An In atom (neighbours O at 2.06, 2.15, 2.15, 2.15 and 2.23 Å; nearest metal Zn at 3.01 Å; 2.72 Å from the defect) at interstitial H (charge 0; as H on metal; nearest metals Zn at 1.8 Å, In at 2.1 Å, In at 2.7 Å, Ga at 3.2 Å and In at 3.5 Å) in amorphous InGaZnO4 (cooled at 270 K/ps) was studied in LAK on r²SCAN geometries (remark: a learned potential made the glass; the structure isn't a minimum in HSE06; this form is never the stable one in HSE06), where its s contribution to the local spin moment in the PAW sphere equals -0.003 electrons, its p spin population ρ$_{p}$ inside the atom's PAW sphere equals -0.004 electrons and its l = 2 spin population in the atom's PAW augmentation sphere equals 0.000 electrons.